DFT results

compound; symmetry; functional; result
Li7Pb2; P-3m1, #164; r2SCAN; "electrons per atom (filled shells, Pb 6s) 1.6; band centre from the Fermi level (filled shells, Pb 6s) -8.37 eV; electrons per atom (filled shells, Pb 6p) 4.1; band centre from the Fermi level (filled shells, Pb 6p) -1.46 eV"
Cu2TiSn; P6_3/mmc, #194; r2SCAN; "electrons per atom (filled shells, Sn 5p) 3.4; band centre from the Fermi level (filled shells, Sn 5p) -3.96 eV"
Ti3CoAl3Si2; P-62m, #189; r2SCAN; "electrons per atom (filled shells, Si 3p) 3.1; band centre from the Fermi level (filled shells, Si 3p) -3.75 eV"
Ni3Pt4In; Pmma, #51; r2SCAN; "electrons per atom (filled shells, In 5p) 2.4; band centre from the Fermi level (filled shells, In 5p) -4.49 eV"
RuSbTe; P2_1, #4; r2SCAN; "electrons per atom (filled shells, Te 5s) 1.7; band centre from the valence band top (filled shells, Te 5s) -11.75 eV; electrons per atom (filled shells, Te 5p) 4.0; band centre from the valence band top (filled shells, Te 5p) -3.58 eV"
HfTiNi2Cu2Ga2; P-4m2; r2SCAN; "electrons per atom (filled shells, Cu 3d) 9.7; band centre from the Fermi level (filled shells, Cu 3d) -3.72 eV; electrons per atom (filled shells, Ga 4s) 1.2; band centre from the Fermi level (filled shells, Ga 4s) -7.55 eV; electrons per atom (filled shells, Ga 4p) 2.8; band centre from the Fermi level (filled shells, Ga 4p) -3.50 eV"
La2Cu3Ge; Fmmm, #69; r2SCAN; "electrons per atom (filled shells, Ge 4s) 1.4; band centre from the Fermi level (filled shells, Ge 4s) -8.40 eV; electrons per atom (filled shells, Ge 4p) 3.3; band centre from the Fermi level (filled shells, Ge 4p) -2.14 eV"
Ba2Cu2Te4O11Br2; P-1, #2; r2SCAN+U; "electrons per atom (filled shells, Ba 5p) 6.0; band centre from the valence band top (filled shells, Ba 5p) -11.10 eV; electrons per atom (filled shells, Cu 3d) 9.2; band centre from the valence band top (filled shells, Cu 3d) -3.95 eV; electrons per atom (filled shells, Te 5s) 1.3; band centre from the valence band top (filled shells, Te 5s) -8.76 eV"
Ag2CdZn3Ga2S8; P1, #1; r2SCAN; "electrons per atom (filled shells, Ag 4d) 9.8; band centre from the valence band top (filled shells, Ag 4d) -2.58 eV; electrons per atom (filled shells, Cd 4d) 10; band centre from the valence band top (filled shells, Cd 4d) -7.96 eV; electrons per atom (filled shells, Zn 3d) 10; band centre from the valence band top (filled shells, Zn 3d) -6.37 eV"
Fr2NaHgF6; Fm-3m; r2SCAN; "electrons per atom (filled shells, Hg 5d) 9.6; band centre from the Fermi level (filled shells, Hg 5d) -5.03 eV; electrons per atom (filled shells, F 2p) 5.7; band centre from the Fermi level (filled shells, F 2p) -2.11 eV"
CrMnFeAl; R3m; r2SCAN; "electrons per atom (filled shells, Al 3p) 2.7; band centre from the Fermi level (filled shells, Al 3p) -3.52 eV"
Rb2K3NpO6; C2/m, #12; r2SCAN; "electrons per atom (filled shells, Np 5f) 3.5; band centre from the valence band top (filled shells, Np 5f) -1.58 eV; electrons per atom (filled shells, O 2p) 4.8; band centre from the valence band top (filled shells, O 2p) -1.39 eV"
Hf6RuZn; I4/mmm, #139; r2SCAN; "electrons per atom (filled shells, Hf 5d) 3.1; band centre from the Fermi level (filled shells, Hf 5d) -1.82 eV; electrons per atom (filled shells, Ru 4d) 7.4; band centre from the Fermi level (filled shells, Ru 4d) -2.71 eV; electrons per atom (filled shells, Zn 3d) 9.9; band centre from the Fermi level (filled shells, Zn 3d) -7.73 eV"
olivine-type Mn2SiSe4; -; r2SCAN; "electrons per atom (filled shells, Mn 3d) 5.3; band centre from the valence band top (filled shells, Mn 3d) -3.28 eV; electrons per atom (filled shells, Si 3p) 2.3; electrons per atom (filled shells, Se 4p) 4.8; band centre from the valence band top (filled shells, Se 4p) -3.32 eV"
Th2CBr3; C2/m, #12; r2SCAN+rVV10; "electrons per atom (filled shells, Br 4p) 5.3; band centre from the valence band top (filled shells, Br 4p) -5.51 eV"
Mn12Rh4N; P2/m, #10; r2SCAN; "electrons per atom (filled shells, Mn 3d) 5.5; band centre from the Fermi level (filled shells, Mn 3d) -3.35 eV; electrons per atom (filled shells, Rh 4d) 8.5; band centre from the Fermi level (filled shells, Rh 4d) -2.79 eV; electrons per atom (filled shells, N 2p) 4.4; band centre from the Fermi level (filled shells, N 2p) -6.03 eV"
ordered GeSe0.5S0.5; P2_1/m, #11; r2SCAN+rVV10; "electrons per atom (filled shells, Ge 4s) 1.8; band centre from the valence band top (filled shells, Ge 4s) -6.88 eV; electrons per atom (filled shells, Ge 4p) 2.0; electrons per atom (filled shells, Se 4p) 4.3; band centre from the valence band top (filled shells, Se 4p) -3.18 eV; electrons per atom (filled shells, S 3p) 4.4"
Rb3KHg2F9; P-3m1; r2SCAN; "electrons per atom (filled shells, F 2p) 5.7; band centre from the Fermi level (filled shells, F 2p) -2.60 eV"
PtAu2F8; P21/c; r2SCAN; "electrons per atom (filled shells, Pt 5d) 7.4; band centre from the valence band top (filled shells, Pt 5d) -4.08 eV; electrons per atom (filled shells, Au 5d) 9.2; band centre from the valence band top (filled shells, Au 5d) -2.22 eV; electrons per atom (filled shells, F 2p) 5.5; band centre from the valence band top (filled shells, F 2p) -4.31 eV"
KNbV2O8; Pnma, #62; r2SCAN; "electrons per atom (filled shells, K 3p) 6.0; band centre from the valence band top (filled shells, K 3p) -11.00 eV; electrons per atom (filled shells, Nb 4d) 2.4; band centre from the valence band top (filled shells, Nb 4d) -3.65 eV; electrons per atom (filled shells, V 3d) 2.9; band centre from the valence band top (filled shells, V 3d) -2.85 eV"
Ag8Ga2Al; C2/m, #12; r2SCAN; "electrons per atom (filled shells, Al 3p) 2.6; band centre from the Fermi level (filled shells, Al 3p) -3.55 eV"
Hf3RhZn2; P4/mmm, #123; r2SCAN; "electrons per atom (filled shells, Hf 5d) 3.3; band centre from the Fermi level (filled shells, Hf 5d) -2.45 eV; electrons per atom (filled shells, Rh 4d) 8.3; band centre from the Fermi level (filled shells, Rh 4d) -3.39 eV; electrons per atom (filled shells, Zn 3d) 9.9; band centre from the Fermi level (filled shells, Zn 3d) -7.58 eV"
C16H14N2O4; P-1, #2; r2SCAN+rVV10; "electrons per atom (filled shells, N 2p) 3.6; band centre from the valence band top (filled shells, N 2p) -3.93 eV"
LuGeTe3; P-31m, #162; r2SCAN+rVV10; "electrons per atom (filled shells, Lu 5d) 1.9; electrons per atom (filled shells, Lu 4f) 14; band centre from the valence band top (filled shells, Lu 4f) -4.86 eV; electrons per atom (filled shells, Ge 4s) 1.4; band centre from the valence band top (filled shells, Ge 4s) -8.98 eV; electrons per atom (filled shells, Ge 4p) 2.5"
PbMn2F8; I-42m, #121; r2SCAN+U; "electrons per atom (filled shells, Pb 6s) 1.9; band centre from the valence band top (filled shells, Pb 6s) -4.80 eV; electrons per atom (filled shells, Pb 6p) 0.6; band centre from the valence band top (filled shells, Pb 6p) -4.45 eV; electrons per atom (filled shells, Mn 3d) 4.7; band centre from the valence band top (filled shells, Mn 3d) -3.45 eV"
Y(SeO3)Cl; Pnma; r2SCAN; "electrons per atom (filled shells, O 2p) 4.9; band centre from the valence band top (filled shells, O 2p) -2.38 eV"
MnUF6·3H2O; C2/c; r2SCAN+U; "electrons per atom (filled shells, Mn 3d) 5.1; band centre from the valence band top (filled shells, Mn 3d) -2.19 eV; electrons per atom (filled shells, U 6d) 1.1; band centre from the valence band top (filled shells, U 6d) -5.63 eV; electrons per atom (filled shells, U 5f) 2.5; band centre from the valence band top (filled shells, U 5f) -1.02 eV"
LiTlTiO3; Cmcm; r2SCAN; "electrons per atom (filled shells, O 2p) 4.9; band centre from the valence band top (filled shells, O 2p) -2.68 eV"
Cs2LaU3O12; R-3m; r2SCAN; "electrons per atom (filled shells, U 6d) 1.7; band centre from the Fermi level (filled shells, U 6d) -3.08 eV; electrons per atom (filled shells, U 5f) 2.5; band centre from the Fermi level (filled shells, U 5f) -1.78 eV; electrons per atom (filled shells, O 2p) 4.5; band centre from the Fermi level (filled shells, O 2p) -1.98 eV"
BaPr2Sc2O7; P42/mnm; r2SCAN; "electrons per atom (filled shells, O 2p) 5.0; band centre from the valence band top (filled shells, O 2p) -1.47 eV"
Cs2ThBr4Cl2; C2/m, #12; r2SCAN+rVV10; "electrons per atom (filled shells, Cs 5p) 6.0; band centre from the valence band top (filled shells, Cs 5p) -6.35 eV; electrons per atom (filled shells, Th 6d) 2.1; electrons per atom (filled shells, Th 5f) 0.6; band centre from the valence band top (filled shells, Th 5f) -0.84 eV; electrons per atom (filled shells, Br 4p) 5.5"
PdAg2Ga8; C2/m, #12; r2SCAN; "electrons per atom (filled shells, Ga 4p) 2.0; band centre from the Fermi level (filled shells, Ga 4p) -4.08 eV"